Calculations on an O atom (bonded to 1 In and 3 Zn; 2.59 Å from the defect) at an O vacancy with one H 4.2 Å away (charge -1; as H on metal; the missing O was bonded to 2 In and 2 Zn; the metals nearest to the vacant site are In at 1.6 Å, Zn at 2.0 Å, Zn at 2.5 Å, In at 3.1 Å and Zn at 3.3 Å) in In-Zn-O in the amorphous phase (In:Zn at. ratio 1:2) with r2SCAN (remark: such values missed their lab check; a learned potential made the glass; it may ionize in a larger cell; metals trap two of the electrons, and in HSE06 such forms are almost never as stable as charge +1; the sign means little, as η is near 1) yield a quadrupole coupling C_Q of ¹⁷O of -2.43 MHz and a field-gradient asymmetry η of 0.92. Calculations on an O atom (bonded to 3 In and 1 Ga; 3.91 Å from the defect) at an O vacancy (charge +2; the missing O was bonded to 3 In and 1 Ga; nearest metals Ga at 2.3 Å, In at 2.3 Å, In at 2.4 Å, In at 2.7 Å and Ga at 2.9 Å) in amorphous In-Ga oxide (In:Ga = 1:2) with HSE06 on r²SCAN geometries (remark: such values missed their lab check; a learned potential made the glass) yield a quadrupole coupling C_Q of ¹⁷O of -3.30 MHz. With LAK on r²SCAN geometries, we obtain for an O atom (bonded to 2 In, 1 Ga and 1 Zn; 2.38 Å from the defect) at an O vacancy with one H 2.8 Å away (charge -1; as H on metal; the missing O was bonded to 3 In; the metals nearest to the vacant site are In at 1.6 Å, In at 1.8 Å, In at 2.3 Å, In at 3.2 Å and Ga at 3.6 Å) in amorphous 3:1:1 indium-gallium-zinc oxide (remark: such values missed their lab check; a learned potential made the glass; it may ionize in a larger cell; metals trap two of the electrons, and in HSE06 such forms are almost never as stable as charge +1) a quadrupole coupling C_Q of ¹⁷O of -2.41 MHz. With HSE06 on r²SCAN geometries, we obtain for an O atom (bonded to 4 In; 2.80 Å from the defect) at an O vacancy holding one H (charge +1; as H on metal; the missing O was bonded to 3 In; nearest metals In at 1.7 Å, In at 2.0 Å, In at 3.3 Å, Zn at 3.5 Å and In at 3.6 Å) in In-Zn-O in the amorphous phase (In:Zn at. ratio 2:1) (remark: such values missed their lab check; a learned potential made the glass; includes a lasting rearrangement of the glass) a quadrupole coupling C_Q of ¹⁷O of 2.45 MHz. Calculations on an O atom (bonded to 1 In, 1 Ga and 1 Zn; 3.66 Å from the defect) at an O vacancy (charge +2; the missing O was bonded to 1 Ga and 2 Zn; nearest metals Ga at 2.2 Å, Zn at 2.4 Å, Zn at 2.6 Å, Ga at 3.2 Å and Ga at 3.5 Å) in amorphous In-Ga-Zn oxide (In:Ga:Zn = 1:4:1) with HSE06 on r²SCAN geometries (remark: such values missed their lab check; a learned potential made the glass; includes a lasting rearrangement of the glass) yield a quadrupole coupling C_Q of ¹⁷O of 5.43 MHz. With r²SCAN with semicore states, we obtain for an O atom (bonded to 1 In, 1 Ga and 2 Zn at 1.90 to 2.11 Å) in amorphous 3:2:1 indium-gallium-zinc oxide (sample 6, generated by quenching, no defect introduced) (remark: such values missed their lab check; a learned potential made the glass) a quadrupole coupling C_Q of ¹⁷O of 2.62 MHz. With HSE06 on r²SCAN geometries, we obtain for an O atom (bonded to 3 In and 1 Zn; 2.70 Å from the defect) at an O vacancy holding two H (charge 0; as two H on metals; the missing O was bonded to 2 In, 1 Ga and 1 Zn; nearest metals Zn at 2.1 Å, Ga at 2.1 Å, In at 2.2 Å, In at 2.3 Å and In at 3.4 Å) in amorphous 5:1:3 indium-gallium-zinc oxide (remark: such values missed their lab check; a learned potential made the glass) a quadrupole coupling C_Q of ¹⁷O of -4.23 MHz. With LAK on r²SCAN geometries, we obtain for an O atom (bonded to 3 In and 1 Ga; 2.78 Å from the defect) at interstitial H (charge -1; as a hydroxyl; nearest metals In at 2.6 Å, In at 2.6 Å, In at 2.6 Å, Ga at 2.8 Å and In at 2.9 Å) in In-Ga-O in the amorphous phase (In:Ga at. ratio 2:1) (remark: such values missed their lab check; a learned potential made the glass; it may ionize in a larger cell; metals trap two of the electrons, and in HSE06 such forms are almost never as stable as charge +1) a quadrupole coupling C_Q of ¹⁷O of 1.67 MHz. Calculations on an O atom (bonded to 3 In and 1 Zn at 2.04 to 2.20 Å) in In-Zn-O in the amorphous phase (In:Zn at. ratio 5:1) (sample 5, generated by quenching, no defect introduced) with LAK on r²SCAN geometries (remark: such values missed their lab check; a learned potential made the glass) yield a quadrupole coupling C_Q of ¹⁷O of 1.67 MHz. Calculations on an O atom (bonded to 2 Ga and 1 Zn; 3.93 Å from the defect) at an O vacancy (charge 0; the missing O was bonded to 1 Ga and 3 Zn; nearest metals Zn at 1.6 Å, Zn at 1.6 Å, Zn at 1.9 Å, Ga at 2.2 Å and Ga at 3.2 Å) in Ga-Zn-O in the amorphous phase (Ga:Zn at. ratio 1:1) with LAK on r²SCAN geometries (remark: such values missed their lab check; a learned potential made the glass; the sign means little, as η is near 1) yield a quadrupole coupling C_Q of ¹⁷O of -4.07 MHz. With HSE06 on r²SCAN geometries, we obtain for an O atom (bonded to 3 Ga; 1.69 Å from the defect) at an O vacancy (charge +2; the missing O was bonded to 2 Ga and 1 Zn; nearest metals Ga at 1.6 Å, Ga at 2.4 Å, Zn at 2.8 Å, Ga at 3.4 Å and Ga at 3.6 Å) in amorphous Ga-Zn oxide (Ga:Zn = 5:1) (remark: such values missed their lab check; a learned potential made the glass) a quadrupole coupling C_Q of ¹⁷O of 6.89 MHz. Calculations on an O atom (bonded to 2 Ga and 1 Zn at 1.88 to 1.90 Å) in Ga-Zn-O in the amorphous phase (Ga:Zn at. ratio 2:1) (sample 5, generated by quenching, no defect introduced) with r²SCAN with semicore states (remark: such values missed their lab check; a learned potential made the glass) yield a quadrupole coupling C_Q of ¹⁷O of 5.19 MHz. With r²SCAN with semicore states, we obtain for an O atom (bonded to 3 Ga at 1.85 to 1.93 Å) (the higher in coupling of 2 such) in amorphous Ga2O3 (a-Ga2O3) (sample 6, generated by quenching, no defect introduced) (remark: such values missed their lab check; a learned potential made the glass) a quadrupole coupling C_Q of ¹⁷O of 5.15 MHz. Calculations on an O atom (bonded to 3 In; 3.14 Å from the defect) at an O vacancy (charge +2; the missing O was bonded to 2 In and 2 Zn; nearest metals In at 2.1 Å, In at 2.2 Å, Zn at 2.4 Å, Zn at 2.7 Å and Zn at 3.3 Å) in In-Zn-O in the amorphous phase (In:Zn at. ratio 1:1) with HSE06 on r²SCAN geometries (remark: such values missed their lab check; a learned potential made the glass; the sign means little, as η is near 1) yield a quadrupole coupling C_Q of ¹⁷O of 3.64 MHz. With r2SCAN, we obtain for an O atom (bonded to 3 In and 1 Zn; 2.39 Å from the defect) at two interstitial H from a split H2 (charge 0; as one H on metal and a hydroxyl; the metals nearest to either H are In at 1.8 Å, In at 2.6 Å, In at 2.6 Å, In at 2.6 Å and In at 2.7 Å) in amorphous In-Ga-Zn oxide (In:Ga:Zn = 4:1:1) (remark: such values missed their lab check; a learned potential made the glass) a quadrupole coupling C_Q of ¹⁷O of 4.08 MHz and a field-gradient asymmetry η of 0.65. With LAK on r²SCAN geometries, we obtain for an O atom (bonded to 2 In and 1 Ga; 2.93 Å from the defect) at an O vacancy with one H 3.0 Å away (charge -1; as H on metal; the missing O was bonded to 2 Ga and 1 Zn; the metals nearest to the vacant site are Zn at 1.8 Å, In at 2.0 Å, In at 2.5 Å, Ga at 3.3 Å and Ga at 3.5 Å) in amorphous 2:3:1 indium-gallium-zinc oxide (remark: such values missed their lab check; a learned potential made the glass; metals trap two of the electrons, and in HSE06 such forms are almost never as stable as charge +1; includes a lasting rearrangement of the glass) a quadrupole coupling C_Q of ¹⁷O of 4.12 MHz. With r²SCAN with semicore states, we obtain for an O atom (bonded to 1 In and 2 Ga at 1.82 to 2.11 Å) (the lower in coupling of 2 such) in In-Ga-O in the amorphous phase (In:Ga at. ratio 1:5) (sample 6, generated by quenching, no defect introduced) (remark: such values missed their lab check; a learned potential made the glass) a quadrupole coupling C_Q of ¹⁷O of 4.65 MHz. With LAK on r²SCAN geometries, we obtain for an O atom (bonded to 1 In, 1 Ga and 1 Zn at 1.81 to 2.00 Å) in amorphous 1:2:1 indium-gallium-zinc oxide (sample 5, generated by quenching, no defect introduced) (remark: such values missed their lab check; a learned potential made the glass) a quadrupole coupling C_Q of ¹⁷O of 4.70 MHz. Calculations on an O atom (bonded to 1 In and 2 Ga; to 1 In, 2 Ga and 1 Zn without the defect; 3.78 Å from the defect) at an O vacancy with one H 3.9 Å away (charge -1; as H on metal; the missing O was bonded to 2 Ga and 1 Zn; the metals nearest to the vacant site are Zn at 1.2 Å, Ga at 1.8 Å, Ga at 2.2 Å, Zn at 3.1 Å and Zn at 3.6 Å) in amorphous In-Ga-Zn oxide (In:Ga:Zn = 1:3:2) with HSE06 on r²SCAN geometries (remark: such values missed their lab check; a learned potential made the glass; metals trap two of the electrons, and in HSE06 such forms are almost never as stable as charge +1; includes a lasting rearrangement of the glass) yield a quadrupole coupling C_Q of ¹⁷O of 4.11 MHz. With r2SCAN, we obtain for an O atom (bonded to 1 In, 1 Ga and 3 Zn; 3.12 Å from the defect) at interstitial H (charge +1; as a hydroxyl; nearest metals Zn at 2.5 Å, Zn at 2.5 Å, Zn at 2.6 Å, In at 2.7 Å and In at 3.2 Å) in amorphous 2:1:3 indium-gallium-zinc oxide (remark: such values missed their lab check; a learned potential made the glass; includes a lasting rearrangement of the glass) a quadrupole coupling C_Q of ¹⁷O of 0.59 MHz and a field-gradient asymmetry η of 0.73. With LAK on r²SCAN geometries, we obtain for an O atom (bonded to 2 Ga and 2 Zn at 1.89 to 2.20 Å) in Ga-Zn-O in the amorphous phase (Ga:Zn at. ratio 1:2) (sample 5, generated by quenching, no defect introduced) (remark: such values missed their lab check; a learned potential made the glass) a quadrupole coupling C_Q of ¹⁷O of 1.90 MHz. Calculations on an O atom (bonded to 4 Zn; 3.95 Å from the defect) at interstitial H (charge +1; as a hydroxyl; nearest metals Zn at 2.4 Å, Zn at 2.4 Å, Zn at 2.6 Å, Zn at 2.6 Å and In at 2.7 Å) in In-Zn-O in the amorphous phase (In:Zn at. ratio 1:5) with LAK on r²SCAN geometries (remark: such values missed their lab check; a learned potential made the glass) yield a quadrupole coupling C_Q of ¹⁷O of -2.87 MHz. Calculations on an O atom (bonded to 2 In and 1 Ga; 2.40 Å from the defect) at interstitial H (charge +1; as a hydroxyl; nearest metals Ga at 2.4 Å, Ga at 2.5 Å, Zn at 2.8 Å, In at 3.4 Å and Zn at 3.5 Å) in amorphous 1:3:6 indium-gallium-zinc oxide with r2SCAN (remark: such values missed their lab check; a learned potential made the glass) yield a quadrupole coupling C_Q of ¹⁷O of 2.21 MHz and a field-gradient asymmetry η of 0.69. With HSE06 on r²SCAN geometries, we obtain for an O atom (bonded to 4 In; 3.97 Å from the defect) at interstitial H (charge -1; as H on metal; nearest metals In at 1.8 Å, Zn at 2.2 Å, In at 2.8 Å, In at 3.2 Å and In at 3.2 Å) in amorphous 10:1:1 indium-gallium-zinc oxide (remark: such values missed their lab check; a learned potential made the glass; usually not the lowest form at this charge; includes a lasting rearrangement of the glass) a quadrupole coupling C_Q of ¹⁷O of -2.36 MHz.